Simulation summary

Task: estimate the r2SCAN+rVV10 result for the reaction CH3* + H* → CH4(g) (recombinative desorption) at two top atoms that face each other across a trough (In-CH3 and Sb-H) on otherwise clean InSb(110) surface (1.80 nm² supercell).
Answer: zero-point correction to the activation barrier -0.04 eV and zero-point correction to the reaction energy (to the separated products) 0.08 eV

Task: estimate the r2SCAN+rVV10 result for the reaction AsH2* + H* → AsH* + H2(g) (elimination from an adsorbed fragment; the group's H leaves with the other site's H) at two bonded surface atoms (Ga-AsH2 and P-H) on otherwise clean GaP(110) (cell area 1.25 nm²).
Answer: zero-point correction to the activation barrier -0.11 eV and zero-point correction to the reaction energy (to the separated products) -0.16 eV

Task: estimate the r2SCAN+rVV10 result for the reaction O-H* + Sn(NMe2)4 → O-Sn(NMe2)3* + HNMe2 (first ligand exchange) on hydroxylated monoclinic HfO2 (-111) with terminal OH, bridging OH and H2O densities of 2.3, 2.3 and 2.3 nm⁻² respectively (1.31 nm² supercell).
Answer: zero-point correction to the activation barrier (from the adsorbed state) -0.08 eV, zero-point correction to the transition-state energy (relative to the separated reactants) -0.05 eV, zero-point correction to the adsorption energy before reaction 0.03 eV and zero-point correction to the reaction energy (from the separated reactants to the separated products) -0.02 eV

Q: What does r2SCAN+rVV10 give for the reaction Si-H* + GaEt3 → Si-Et* + GaHEt2 (ligand's swap with surface hydrogen) on Si(100)-2×1 fully terminated by H–Si–Si–H dimers (cell area 1.18 nm²)?
A: The zero-point correction to the activation barrier (from the adsorbed state) is 0.02 eV, the zero-point correction to the transition-state energy (relative to the separated reactants) is 0.03 eV, the zero-point correction to the adsorption energy before reaction is 0.01 eV and the zero-point correction to the reaction energy (from the separated reactants to the separated products) is 0.00 eV.

Task: estimate the r2SCAN+rVV10 result for the reaction O-Si(SiCl3)Cl2* + NH3 → O-SiCl2(NH2)* + SiHCl3 (co-reactant's ligand exchange; following O-H* + Si2Cl6 → O-Si(SiCl3)Cl2* + HCl; the grafted Si is bonded to one O of the surface; SiCl3 = trichlorosilyl) on α-cristobalite SiO2(101) at a hydroxyl coverage of 4.9 nm⁻² (one OH per silanol Si) (cell area 1.63 nm²).
Answer: zero-point correction to the activation barrier (from the adsorbed state) -0.03 eV, zero-point correction to the transition-state energy (relative to the separated reactants) 0.12 eV, zero-point correction to the adsorption energy before reaction 0.15 eV and zero-point correction to the reaction energy (from the separated reactants to the separated products) 0.00 eV

Q: What does r2SCAN+rVV10 give for the ligand transfer F* + Zn(CH3)2 → CH3* + ZnF(CH3), which hands CH3 to a top Al atom (originally bonded to 2 O and 2 F) on F-covered amorphous Al2O3 (7.2 F atoms/nm²) (1.11 nm² supercell) (remark: one patch of a glass that a learned potential made; the surface is metastable, as it has a lower form)?
A: The zero-point correction to the activation barrier (from the adsorbed state) is 0.00 eV, the zero-point correction to the transition-state energy (relative to the separated reactants) is 0.03 eV, the zero-point correction to the adsorption energy before reaction is 0.03 eV and the zero-point correction to the reaction energy (from the separated reactants to the separated products) is 0.01 eV.

Q: What does r2SCAN+rVV10 give for the etch step NF3(g) → 3 F (each on 1 Ga) + N (on 1 N), which frees N2, with the surface's Ga-N formed, and Ga-N and Ga-N parted (NF3 breaking its N-F bond) on uncovered GaN (10-10) crystal face (cell area 0.99 nm²)?
A: The zero-point correction to the activation barrier (from the adsorbed state) is -0.06 eV, the zero-point correction to the transition-state energy (relative to the separated reactants) is -0.02 eV, the zero-point correction to the adsorption energy before reaction is 0.04 eV and the zero-point correction to the reaction energy (from the separated reactants to the product) is 0.01 eV.

Q: What does r2SCAN+rVV10 give for the reaction H(g) + CH3* → CH4(g) (abstraction by a radical) at a surface Si atom at a step's edge on otherwise H-terminated 4H-SiC(000-1) with bilayer steps (adjacent Si-H group, surface supercell of 2.62 nm²)?
A: The zero-point correction to the activation barrier (from the adsorbed state) is 0.05 eV, the zero-point correction to the transition-state energy (relative to the separated reactants) is 0.07 eV and the zero-point correction to the adsorption energy before reaction is 0.02 eV.

Task: estimate the r2SCAN+rVV10 result for the reaction AlCH3(g) + NH2* → NH(AlH(CH3))* (insertion in a surface bond) at a surface Al atom on otherwise hydrogen-covered AlN(0001) surface (three out of four top-layer atoms carry H, as does an Al next to the site, 1.00 nm² simulation cell) (remark: the path was followed in a higher electronic state; the surface has already gained unpaired spins; the surface rearranged as it relaxed).
Answer: zero-point correction to the activation barrier (from the adsorbed state) -0.18 eV and zero-point correction to the adsorption energy before reaction 0.11 eV

Q: What does r2SCAN+rVV10 give for the ligand transfer F* + AlCl(CH3)2 → Cl* + AlF(CH3)2, which hands Cl to a top Zr atom (originally bonded to 5 F and 3 O; already with 1 Cl in place of as many F) on fluorinated monoclinic ZrO2(-111), with 18.0 F per nm² (1.33 nm² cell) (remark: the starting surface has a lower form; the surface is metastable, as it has a lower form)?
A: The zero-point correction to the activation barrier (from the adsorbed state) is -0.01 eV, the zero-point correction to the transition-state energy (relative to the separated reactants) is 0.05 eV and the zero-point correction to the adsorption energy before reaction is 0.06 eV.

Q: What does r2SCAN+rVV10 give for the reaction S-H* + Si2Cl6 → S-Si(SiCl3)Cl2* + HCl (first ligand exchange; SiCl3 = trichlorosilyl) on mixed SH- and H-terminated Ge(100)-(2×1), one of each on every dimer, SH all on one side of the dimer row (1.28 nm² supercell)?
A: The zero-point correction to the activation barrier (from the adsorbed state) is -0.02 eV, the zero-point correction to the transition-state energy (relative to the separated reactants) is -0.01 eV, the zero-point correction to the adsorption energy before reaction is 0.01 eV and the zero-point correction to the reaction energy (from the separated reactants to the separated products) is -0.04 eV.

Q: What does r2SCAN+rVV10 give for the ligand transfer F* + AlH(CH3)2 → H* + AlF(CH3)2, which hands H to a top Zr atom (originally bonded to 6 F) on β-ZrF4 (-111) surface (1.80 nm² supercell)?
A: The zero-point correction to the activation barrier (from the adsorbed state) is -0.03 eV, the zero-point correction to the transition-state energy (relative to the separated reactants) is 0.09 eV, the zero-point correction to the adsorption energy before reaction is 0.12 eV and the zero-point correction to the reaction energy (from the separated reactants to the separated products) is 0.01 eV.

Q: What does r2SCAN+rVV10 give for the reaction NH2* → NH* + H* (ligand's decomposition on a metal; following NH3 → NH2* + H) on adsorbate-free Ir(111) (1.02 nm² supercell)?
A: The zero-point correction to the activation barrier is -0.19 eV and the zero-point correction to the reaction energy is -0.14 eV.

Task: estimate the r2SCAN+rVV10 result for the reaction OH* + N2H4 → NHNH2* + H2O (surface group's replacement) on hydroxylated rutile SnO2(110) at terminal and bridging OH coverages of 4.7 and 4.7 per nm² (1.29 nm² supercell) (remark: charge probably enters the slab's conduction band, so it's sensitive to the k-mesh and method; sensitive to the slab's thickness).
Answer: zero-point correction to the activation barrier (from the adsorbed state) -0.10 eV and zero-point correction to the transition-state energy (relative to the separated reactants) -0.01 eV

Q: What does r2SCAN+rVV10 give for the etch step *TaOF + *F → TaOF2(g) (the Ta is an adatom, and takes F from the terrace) on Ta(110) with 0.8 F per nm² on its terrace (1.23 nm² cell)?
A: The zero-point correction to the activation barrier is -0.02 eV.

Task: estimate the r2SCAN+rVV10 result for the reaction O-SnMe(NMe2)2* + H2O → O-SnMe(NMe2)(OH)* + HNMe2 (co-reactant's ligand exchange; following O-H* + SnMe(NMe2)3 → O-SnMe(NMe2)2* + HNMe2; the grafted Sn is bonded to one O and one OH of the surface) on β-Ga2O3(010), hydroxylated, terminal OH 5.8 nm⁻², bridging OH 5.8 nm⁻² (1.37 nm² supercell).
Answer: zero-point correction to the activation barrier (from the adsorbed state) -0.09 eV, zero-point correction to the transition-state energy (relative to the separated reactants) 0.04 eV, zero-point correction to the adsorption energy before reaction 0.13 eV and zero-point correction to the reaction energy (from the separated reactants to the separated products) 0.13 eV

Task: estimate the r2SCAN+rVV10 result for the etch step (*N)(*O)2Si(NH2) + HF(g) + HF(g) → (*N)(*O)SiF(NH2) + *OH + HF(g) (HF breaking the Si-O back bond, with a second HF as the proton's relay) on a-Si2N2O slab carrying 1.7 NH2, 3.4 OH and 3.4 NH per nm² of surface (site: Si, initial bonds: O 1.63 Å, O 1.64 Å, N 1.71 Å, N 1.72 Å, bond broken: 1.63 Å, cell area: 1.18 nm²) (remark: one patch of a glass that a learned potential made; one site of one small amorphous model; the surface is metastable, as it has a lower form).
Answer: zero-point correction to the activation barrier (from the adsorbed state) 0.05 eV, zero-point correction to the transition-state energy (relative to the separated reactants) 0.21 eV and zero-point correction to the co-adsorption energy of both molecules before reaction 0.16 eV